Compound  Space group  Case  measured  Theory  Remark  E_vac − E_F [eV]
trigonal NiGa2S4 (nickel gallium sulfide)  P-3m1, #164  2D sheet, 2 layers  -  PBE+D2  not the ground state; doubtful  4.40
TiMo2  Fmmm  (010) surface, 4.6 Å film  -  r2SCAN  -  4.53
(001) body-centered tetragonal indium surface  -  9.0 Å film  In (I4/mmm): work function 4.09 eV (polycrystal, photoelectric effect)  LDA  -  4.22
(100) tetragonal In3NAs2 surface  I-4m2, #119  8.1 Å film  -  PBE  doubtful  4.56
Cu  Fm-3m  (110) surface, 8.9 Å film  work function 4.7 eV (fcc, (110) face)  r2SCAN  -  4.36
(10-10) δ′-niobium nitride surface  -  7.7 Å film  NbN (phase not stated): work function 3.92 eV  PBE  -  3.47
(11-20) rhombohedral TaCu surface  R-3m, #166  8.3 Å film  -  PBEsol  -  3.81
(010) monoclinic NiCuAl surface  Cm, #8  5.5 Å film  -  PBE  -  4.32
(101) tetragonal ZnZr2 surface  I4/mmm, #139  12.6 Å film  -  PBE  -  3.39
Hf2TiC2O  I4/mmm  (110) surface, 4.5 Å film  -  WC  -  2.61
(0001) rhombohedral Ti3N2 surface  R-3c, #167  9.5 Å film  -  BLYP  -  4.20
PtGe2 (platinum digermanide)  -  (010) surface slab, about 12 Å thick, with Pb for the outermost Ge  -  PBEsol  -  4.13